Computed values

Ta(NH3)Cp2 adsorbed on N-terminated ε-TaN(10-11); rev-vdW-DF2; shortest Ta–N bond length between adsorbate and surface: 2.04 Å; shortest Ta-Ta bond length at the adsorbate/surface interface: 2.94 Å; shortest C–Ta bond length between adsorbate and surface: 2.32 Å; shortest H–Ta bond length between adsorbate and surface: 2.16 Å; longest tantalum-carbon bond length in the adsorbate: 2.51 Å; r_max(C–C), adsorbate-internal bonds: 1.54 Å